Simulation summary

surface reaction CH$_{3}$Cl_ads → CH$_{3}$_ads + Cl_ads on tetragonal MoSi$_{2}$(110) terminated by both Mo and Si atoms by optB88-vdW//rev-vdW-DF2 (remark: not checked against measurements) → reaction energy (each species adsorbed separately) -1.18 eV
surface reaction Al(CH$_{3}$)$_{3}$Cl(ads) + NiCl(ads) → Al(CH$_{3}$)$_{2}$Cl(ads) + Ni(CH$_{3}$)Cl(ads) on Al-terminated Ni$_{2}$Al$_{3}$(10$\bar{1}$1) by optB88-vdW//rev-vdW-DF2 (remark: this method puts whole depositions too far uphill) → reaction energy (each species adsorbed separately) -0.42 eV
Y$_{2}$Si$_{2}$O$_{7}$ in the amorphous state, reaction Si-O + HF → Si-F + H-O of one molecule with one Si-O bond, at one 1.64 Å bond chosen for a low-energy saddle point, where the Si under attack has 4 O neighbours and the leaving O has 1 Si and 2 Y, its other bonds lying at 106° and 147° to this one by rev-vdW-DF2 on r²SCAN+rVV10 geometries (remark: the same calculation in r2SCAN+rVV10 missed its lab check on reaction energies; a learned potential made the glass; other bonds change too; the search is unsure in glasses with a metal; the molecule splits at another bond first) → reaction energy (from the free gas and the empty glass, negative if favourable) -0.36 eV
H transfer from adsorbed Si$_{3}$H$_{8}$ to the Ni/Si-terminated NiSi(010) surface (unit cell with b < a < c) to give SiH$_{3}$SiHSiH$_{3}$* and H* by rev-vdW-DF2 (remark: not checked against measurements; an adsorbate has partly split; the surface itself rearranges) → reaction energy (each species adsorbed separately) -0.97 eV
dissociation of adsorbed N$_{2}$H$_{4}$ into 2 adsorbed NH$_{2}$ on Ir(111) at a Cp precoverage of 1.9 nm⁻², cell cross-section 1.61 nm^2 by RPBE//rev-vdW-DF2 (remark: not checked against measurements; the layer rearranges into a lower form than its reference; the layer has a lower arrangement that the search missed) → reaction energy (each species adsorbed separately) -0.71 eV
reaction Hf(CH3)(Cp)* → Hf(CH3)* + (Cp)* on Hf/N-terminated HfN(100) by rev-vdW-DF2 (remark: this method puts whole depositions too far uphill) → reaction energy (each species adsorbed separately) 1.24 eV
low-cristobalite SiO$_{2}$(101) carrying 4.9 single silanol (≡Si–OH) sites per nm², etch step (*NH)Si(CH3)3 + HF(g) + H2O(g) → *NH2 + H2O(g) + SiF(CH3)3(g) (HF breaking the last Si-N back bond, with H2O as the proton's relay), supercell cross-section 1.63 nm² by HSE06-D3(BJ)//r²SCAN+rVV10 with a CCSD(T) cluster correction (remark: not checked against measurements) → reaction energy (from the separated reactants to the separated products) -0.38 eV, reaction energy (from the separated reactants to the adsorbed products, before desorption) -1.56 eV
SiH$_{2}$SiH$_{2}$(ads) → 2 SiH$_{2}$(ads) on Mo$_{3}$Si(110) (Si-terminated) with a preadsorbed O coverage of 5.9 nm⁻², cell cross-section 1.35 nm^2 by r²SCAN+rVV10//rev-vdW-DF2 (remark: not checked against measurements; an adsorbate has partly split; the layer rearranges into a higher form than its reference, and a lower one may exist) → reaction energy (each species adsorbed separately) -0.28 eV
the reaction CHCHCHCHCHCH* → CHCHCHCHCHC* + H* on Pt(111) by r²SCAN+rVV10//rev-vdW-DF2 (remark: not checked against measurements) → reaction energy (each species adsorbed separately) -0.19 eV
*RuO$_{3}$ → *RuO$_{2}$ + *O on the Al/Ru-terminated RuAl(110) facet by optB88-vdW//rev-vdW-DF2 (remark: this method puts whole depositions too far uphill) → reaction energy (each species adsorbed separately) -0.73 eV
amorphous WO3, reaction W-O + HF → W-F + H-O of one molecule with one W-O bond, lowest found in a search over such bonds by r²SCAN+rVV10 (remark: this method missed its lab check on reaction energies; a learned potential made the glass; its cells are open ones, with large voids; the search is unsure in glasses with a metal; the attacked bond doesn't fully break) → reaction energy (from the free gas and the empty glass, negative if favourable) -1.43 eV
NiAl(110) with 1.1 Br per nm² on its terrace, etch step *Ni + *Br → NiBr(g) (the Ni is an adatom, and takes Br from the terrace), 0.92 nm² cell by r²SCAN+rVV10 (remark: not checked against measurements; another form of the site takes a further ligand with no barrier; the open-shell product is less sure) → reaction energy (to the separated products) 3.20 eV
CH$_{2}$CH(CH$_{2}$)O* → CH$_{2}$CH(CH)O* + H* on Rh(100) by optB88-vdW//rev-vdW-DF2 (remark: not checked against measurements) → reaction energy (each species adsorbed separately) 0.18 eV
adsorbed ZrBr$_{4}$ reacting with adsorbed H to give adsorbed ZrBr$_{3}$ plus adsorbed HBr on the ZrSi$_{2}$(021) surface (axes c < a < b) terminated by Si by RPBE//rev-vdW-DF2 (remark: this method puts whole depositions too far uphill) → reaction energy (each species adsorbed separately) 1.15 eV
clean AlN(0001)-(2×2) surface with Al adatoms, reaction SiH2Cl2(g) → SiH2Cl* + Cl* (dissociative adsorption; SiH2Cl goes to the Al rest atom and Cl to the Al adatom) at an adatom and the nearest rest atom (bare Al and bare Al), slab area 1.00 nm² per cell by HSE06-D3(BJ)//r²SCAN+rVV10 (remark: not checked against measurements; other bonds change too; the product isn't quite the equation's) → reaction energy (from the separated reactants to the product) -3.80 eV
CaMgSi$_{2}$O$_{6}$ in the amorphous state, reaction Ca-O + HF → Ca-F + H-O of one molecule with one Ca-O bond, minimum encountered when sampling such bonds by r²SCAN+rVV10 (remark: this method missed its lab check on reaction energies; a learned potential made the glass; the search is unsure in glasses with a metal) → reaction energy (from the free gas and the empty glass, negative if favourable) -1.90 eV
amorphous SiBCN with 8% H (modelled as Si28B24N54C8H10), reaction Si-N + CH3OH → Si-OCH3 + H-N of one molecule with one Si-N bond, at one 1.78 Å bond picked as typical, with the attacked Si bonded to 4 N, and the leaving N to 3 Si at angles of 111° and 122° to the bond by rev-vdW-DF2 on r²SCAN+rVV10 geometries (remark: the same calculation in r2SCAN+rVV10 missed its lab check on reaction energies; the glass is a bond-switching model; this glass's gap and easiest reactions may be those of defects) → reaction energy (from the free gas and the empty glass, negative if favourable) 0.71 eV
Ge(001) 2×1 surface without co-adsorbates, reaction NH2* → NH* + H* (decomposition of an adsorbed fragment; the group's H moves to a surface Ge atom that is three or more bonds from its site, and its N atom bonds to a surface Ge atom that is bonded to its site) at the two atoms of one dimer (Ge-NH2 and Ge-H), periodic surface cell, 2.56 nm² by HSE06-D3(BJ)//r²SCAN+rVV10 (remark: not checked against measurements) → reaction energy 0.75 eV, reaction energy (to the product, at the best site found) 0.63 eV
N$_{2}$H$_{4}$(ad) → 2 NH$_{2}$(ad) on Mo(110) (C$_{6}$H$_{6}$ precoverage: 1.7 nm⁻²), cell cross-section 1.75 nm^2 by r²SCAN+rVV10//rev-vdW-DF2 (remark: not checked against measurements) → reaction energy (each species adsorbed separately) -3.04 eV
the reaction SiI3CH3* → CH3* + SiI3* on Si-terminated HfSi(210) (axes b < c < a) by RPBE//rev-vdW-DF2 (remark: not checked against measurements; an adsorbate has partly split) → reaction energy (each species adsorbed separately) 0.29 eV
reaction Ta(NH2)(Cp)* → TaCp(NH)* + H* on N-terminated ε-TaN(10-11) by optB88-vdW//rev-vdW-DF2 (remark: this method puts whole depositions too far uphill) → reaction energy (each species adsorbed separately) -1.10 eV
otherwise adsorbate-free Ge(111)-2×2 with adatoms, reaction CH3* + H* → CH4(g) (recombinative desorption) at an adatom and the nearest rest atom (Ge-CH3 and Sn-H), periodic surface cell, 1.66 nm² by rev-vdW-DF2//r²SCAN+rVV10 (remark: not checked against measurements) → reaction energy (to the separated products) -0.48 eV, reaction energy (to the adsorbed products, before desorption) -0.57 eV, desorption energy of the gaseous product 0.09 eV
fluorinated rutile SnO2(110), with 9.3 F per nm², ligand transfer F* + Si(CH3)4 → CH3* + SiF(CH3)3, which hands CH3 to a top Sn atom (originally bonded to 5 O and 1 F), 1.29 nm² cell by ωB97M-V//r²SCAN+rVV10 (remark: not checked against measurements; sensitive to the slab's thickness) → reaction energy (from the separated reactants to the separated products, in the surface's lowest form found) -1.21 eV
NH$_{2}$* + O* → NH* + OH* step on the (101) facet of θ-phase CuAl$_{2}$ with Al/Cu termination by optB88-vdW//rev-vdW-DF2 (remark: not checked against measurements) → reaction energy (each species adsorbed separately) 0.80 eV
reaction Zr(N(CH3)2)3(Cp)* → Zr(cyclo[CCHCHCHCH])(N(CH3)2)3* + H* on Al-terminated D023-ZrAl3(110) by r²SCAN+rVV10//rev-vdW-DF2 (remark: this method puts whole depositions too far uphill) → reaction energy (each species adsorbed separately) -0.48 eV
GeSe in the amorphous state, reaction Ge-Se + HF → Ge-F + H-Se of one molecule with one Ge-Se bond, single site chosen for a low-energy product: bond length 2.4 Å, Ge under attack with 4 Se neighbors, departing Se with 2 Ge neighbors and a bond angle of 94° by r²SCAN+rVV10 (remark: this method missed its lab check on reaction energies; a learned potential made the glass) → reaction energy (from the free gas and the empty glass, negative if favourable) -0.28 eV
otherwise H-terminated 3C-SiC(001)-(2×1) surface, reaction C2H5* → H* + C2H4(g) (β-hydride elimination; the group's β H atom goes to the Si atom that bore the alkyl) at the two atoms of one dimer (Si-C2H5 and Si-H), periodic surface cell, 1.52 nm² by HSE06-D3(BJ)//r²SCAN+rVV10 (remark: not checked against measurements; other bonds change too) → reaction energy (to the separated products) 3.25 eV, reaction energy (to the adsorbed products, before desorption) 2.99 eV, desorption energy of the gaseous product 0.26 eV
reaction Ti(CH3)2Cp2* → Ti(CH2)(CH3)Cp2* + H* on Si/Ti-terminated Ti5Si3(0001) by r²SCAN+rVV10//rev-vdW-DF2 (remark: this method puts whole depositions too far uphill; run without spin, with rev-vdW-DF2's change with spin added; the program warned about an electronic state; a bond is so stretched that an adsorbate may be little more than its pieces; an adsorbate's ring lies on the surface, and has nearly left its metal) → reaction energy (each species adsorbed separately) -1.88 eV
hydroxylated α-Al2O3(0001), with 15.3 bridging OH per nm², reaction O-H* + O-AlEt2* → (O)2AlEt* + C2H6 (later ligand exchange; following O-H* + AlEt3 → O-AlEt2* + C2H6; the grafted Al is bonded to one O and one OH of the surface), 1.37 nm² cell by rev-vdW-DF2//r²SCAN+rVV10 (remark: not checked against measurements) → reaction energy (to the separated products, at the best site found) -1.63 eV
the reaction Ni(CH3N(CH2)CH2CH(CH3)O)(dmap)* → Ni(dmap)* + CH3N(CH2)CH2CH(CH3)O* on Ni(111), dmap: 1-dimethylamino-2-propoxide by optB88-vdW//rev-vdW-DF2 (remark: this method puts whole depositions too far uphill) → reaction energy (each species adsorbed separately) -0.06 eV
otherwise adsorbate-free InAs(110) surface, reaction Cl* + H* → HCl(g) (recombinative desorption) at two top atoms that face each other across a trough (In-Cl and As-H), periodic surface cell, 1.57 nm² by RPBE//r²SCAN+rVV10 (remark: not checked against measurements) → reaction energy (to the separated products) 0.51 eV, reaction energy (to the adsorbed products, before desorption) 0.41 eV, desorption energy of the gaseous product 0.10 eV
the reaction SiIN(C(CH3)(NCH3))(CH3)* → Me-amd* + SiI* on Co/Si-terminated CoSi2(110), Me-amd: N,N'-dimethylacetamidinate by r²SCAN+rVV10//rev-vdW-DF2 (remark: not checked against measurements) → reaction energy (each species adsorbed separately) -0.77 eV